{"formula": "La2PtAuZn4", "sg": "Amm2", "case": "neutral La vacancy (next to 3 Au and 10 Zn), 32-atom cell", "xc": "r²SCAN", "mean radial displacement of the defect's first coordination shell (positive outward) [Å]": -0.163, "largest displacement of a host atom [Å]": 0.679}
{"formula": "double perovskite Ba2CdTeO6", "case": "neutral Cd_Ba, cell size N_atoms = 30", "xc": "r²SCAN", "remark": "doubtful: the cell's symmetry or starting geometry may have kept it from a lower structure", "mean radial displacement of the defect's first coordination shell (positive outward) [Å]": -0.039, "largest displacement of a host atom [Å]": 0.062}
{"formula": "trigonal HfPtSe2Te2", "sg": "P-3m1", "case": "neutral Se_Hf, cell size N_atoms = 24", "xc": "r2SCAN+rVV10", "mean radial displacement of the defect's first coordination shell (positive outward) [Å]": -0.011, "largest displacement of a host atom [Å]": 0.017}
{"formula": "tetragonal Ti2CuSn", "sg": "P4/mmm", "case": "neutral Ti_Sn, cell size N_atoms = 32", "xc": "r²SCAN", "mean radial displacement of the defect's first coordination shell (positive outward) [Å]": -0.049, "largest displacement of a host atom [Å]": 0.052}